DFT results

the reaction Al(N(CH3)2)(EtCp)* → Al(N(CH3)2)* + (EtCp)* on Al/Co-terminated CoAl(110) was studied in optB88-vdW//rev-vdW-DF2 (remark: this method puts whole depositions too far uphill), where its surface reaction energy ΔE, each adsorbate in its own cell equals -0.18 eV.
Within r2SCAN+rVV10 on r2SCAN geometries, an extra Cu atom in amorphous HfO2 (mean over cells' lowest sites) (remark: not checked against measurements; a learned potential made the glass) is found to have a (2+/1+) defect level above the top of the valence band of 1.48 eV.
Within rev-vdW-DF2//r2SCAN+rVV10, the reaction Sn* + 4 F* + 3 CH4(g) → Sn vacancy + SnF(CH3)3(g) + 3 HF(g) at a top Sn atom (originally bonded to 6 F) on (001) surface of SnF4 (1.65 nm² supercell) (remark: r2SCAN+rVV10 missed its lab check on which materials etch) is found to have an energy change of the overall reaction per etched atom of 5.19 eV.
Within rev-vdW-DF2, the band of the symmetric B-H stretch of BH2 bonded to two Ge (one mode per cell) at the reacting site after the step BH3(g) → BH2* + H* (at the two atoms of one dimer (bare Ge and bare Ge)) on silicon (001) (clean, 2x1 reconstruction) (2.4 nm² surface cell) (remark: the product may have lower forms) is found to have a harmonic frequency of 2456 cm⁻¹.
Within HSE06 on r2SCAN geometries, the 108 O atoms in amorphous In-Ga oxide (In:Ga = 3:1) (defect-free, quenched sample 4) (remark: such values missed their lab check; a learned potential made the glass) is found to have a mean abs(C_Q) of O-17 over all sites of 3.82 MHz, a mean absolute value of C_Q (e²qQ/h) for ¹⁷O at the 50 sites bound to 3 metal centres of 5.16 MHz and a mean absolute value of C_Q (e²qQ/h) for ¹⁷O at the 57 sites bound to 4 metal centres of 2.67 MHz.
The reaction Si-CH3 + NH3 → Si-NH2 + CH4 of one molecule with one Si-CH3 bond in amorphous Si40C44H60 (SiC:H, [H] = 42 at.%) (attack at Si in 4-fold C coordination, breaking a typical 1.89 Å bond to C, which has 3 H and 1 Si nearest neighbors and bond angles of 111°, 111° and 112° with that bond) was studied in PBE0-D3(BJ) on r2SCAN+rVV10 geometries (remark: the glass is a bond-switching model), where its theoretical zone-centre energy gap of the cell prior to the molecule's arrival equals 4.67 eV, its theoretical band gap Eg of the simulation cell (Γ point, pre-reactive complex) equals 4.66 eV, its theoretical HOMO–LUMO gap of the transition-state cell at Γ equals 3.74 eV and its theoretical Eg(Γ) of the product cell equals 4.68 eV.
substitutional C on one Si site 1.4 Å below the Si-terminated NiSi2(111) surface (C does not stay on-site when relaxed) was studied in rev-vdW-DF2 (remark: this method missed its lab check on pure metals; metastable, as a structure with a displaced host atom lies lower; reference state: a whole plane shifted sideways, so it may depend on the slab's size), where its segregation energy E_seg with respect to the same type of site at a depth of 4.6 Å (negative if this site is favoured) equals -0.12 eV.
the reaction Mo((CH3)3CN)(N(CH3)2)2* → Mo(N(CH3)2)2* + (CH3)3CN* on Si-terminated hexagonal MoSi2(10-11) was studied in optB88-vdW//rev-vdW-DF2 (remark: the same calculation in rev-vdW-DF2 missed its lab check; the saddle has no imaginary mode on a rigid slab), where its reaction barrier measured from the adsorbed reactant equals 0.39 eV.
The reaction Si-O + NH3 → Si-NH2 + H-O of one molecule with one Si-O bond in amorphous SiO2 containing one OH for every six silicon atoms (simulated as Si36O75H6) (single site chosen for a low-energy product: bond length 1.62 Å, Si under attack with 4 O neighbors, departing O with 2 Si neighbors and a bond angle of 152°) was studied in transition-state theory on r2SCAN+rVV10 (remark: not checked against measurements; the glass is a bond-switching model; may be several orders of magnitude too high; rough, as the saddle's unstable mode wasn't resolved; no tunnelling or back reaction), where its log₁₀ k (k in s⁻¹, from the reactant complex, 25 °C) equals -13.9 and its log10 of the reaction rate per bond in s⁻¹ at 25 °C, in equilibrium with the gas at 1 bar equals -13.9.
Within ωB97M-V//r2SCAN+rVV10, CF2 on H-terminated Si0.5Ge0.5(100)-(2×1), with one H per dimer atom (adsorbed without dissociation, 0.82/nm²) (remark: not checked against measurements; one random arrangement of the alloy; at best metastable, as a reacted form is lower in r2SCAN+rVV10) is found to have an adsorption energy, negative when adsorption is favourable of -0.21 eV.
Within r2SCAN ΔSCF, an O atom (of a hydroxyl; neighbours Ga at 1.87 Å (which has 4 O), In at 2.21 Å (6 O); H at 0.964 Å; 0.96 Å from the defect) at interstitial H (charge +1; as a hydroxyl; nearest metals Ga at 2.4 Å, In at 2.7 Å, Ga at 3.3 Å, Zn at 3.5 Å and Ga at 3.7 Å) in low-density amorphous InGaZnO4 (4.75 g/cm³) (remark: a learned potential made the glass; without the cell's charged background, about 0.2 eV higher per unit of positive charge) is found to have a ΔEB(O 1s) with respect to the pristine-film O average of 2.30 eV.
An In atom (bonded to 5 O; 3.69 Å from the defect) at an O vacancy (charge +2; the missing O was bonded to 4 Zn; nearest metals Zn at 1.7 Å, Zn at 2.1 Å, Zn at 2.9 Å, Zn at 2.9 Å and Zn at 3.0 Å) in In-Zn-O in the amorphous phase (In:Zn at. ratio 1:5) was studied in HSE06 on r2SCAN geometries (remark: such values missed their lab check, which had only other elements; a learned potential made the glass), where its ¹¹⁵In quadrupole coupling C_Q (eQV_zz/h) equals 88 MHz.
Y_Pd in a penta-PdSe2 single layer without substrate was studied in rev-vdW-DF2 (remark: a lower bound, as the guest's own compounds aren't counted; not checked against measurements), where its formation enthalpy of the neutral defect, ΔHf(q = 0), Se-rich, Y chemical potential set by hcp Y equals -2.19 eV and its formation enthalpy of the neutral defect, ΔHf(q = 0), Pd-rich, Y chemical potential set by hcp Y equals -1.81 eV.
Ir(CCHCHCHCH)(CH2CHCHCH2) (with cyclic CCHCHCHCH) adsorbed on the Ir(111) slab was studied in optB88-vdW//rev-vdW-DF2 (remark: the same calculation in rev-vdW-DF2 missed its lab check), where its formation energy referenced to solid Ir and gas-phase CH4 and H2 equals 7.91 eV.
Within DFT-LDA, a 5-layer stack of WS2 in AbA CaC BcB CbC BcB stacking (sites lettered from the bottom, anions in capitals) (remark: not checked against measurements; the LDA lacks long-range dispersion) is found to have a per-interface interlayer cohesive energy of 12.38 meV Å⁻².
the reaction Ru(CH2CHCHCH2)(PhEt)* + O* → Ru(CH2CHCHCH2)* + cyclo[C(CH2CH3)CH(O)CHCHCHCH]* on Ru(10-15) (PhEt: ethylbenzene) was studied in rev-vdW-DF2 (remark: this method missed its lab check; the path may rise further; a much lower path may exist; only an estimate, as no saddle converged), where its ΔE‡ from the separately adsorbed reactants equals 3.12 eV.